{"formula": "Ca2Ga3Al", "sg": "Cm", "xc": "r2SCAN", "calculated E_gap [eV]": 0.00}
{"formula": "I₆KNa₂Y", "sg": "No. 146", "case": "neutral Na monovacancy (VNa) (site 1 of 2), 30-atom supercell, referenced to the pure elements", "xc": "LDA", "remark": "doubtful: it includes the strain energy of another functional's geometry", "E_form [eV]": 3.57}